Calculated properties

Th diffusion along the coincidence interface of Ir(111) with bcc Ta(110), coincidence lattice with 6:5 surface cells, θ = 19.5°, ε(Ta) = 0.8%, -1.3% by r2SCAN (remark: this method missed its lab check; an idealized interface; may depend on the cell's width) => migration barrier of the pair of substitutional Th and a vacancy on Ir sites (along [-101]) 2.38 eV, migration barrier of the pair of substitutional Th and a vacancy on Ir sites (along [1-21]) 2.38 eV